PET-OMat-S (machine-learned potential) run on SnGeBi2Sb2Te8 (P2) (remark: doubtful: the cell and its end members may not have kept one structure) finished: ΔH_mix relative to GeBiSbTe₄ (P2) and SnBiSbTe₄ (P2) = 2.394 meV/atom